Calculated properties

| Compound | Case | Functional | Remark | Bader charge of Ta (ground state) [e] | Bader charge of Ta (with the core hole, counting its charge) [e] |
|---|---|---|---|---|---|
| clean, distorted cubic TaN(100) surface | surface Ta atom (bonded to 5 N, and to F of the adsorbate; 0.5 Å below the adsorbate-free surface's top heavy atom; one of 2 alike) beside reacted F2 (split into 2 × F (on Ta)), surface concentration Γ = 0.65 nm⁻² | r2SCAN on r2SCAN+rVV10 geometries | the thin slab distorts; the surface is metastable, as it has a lower form; other products may be lower | 2.16 | 1.68 |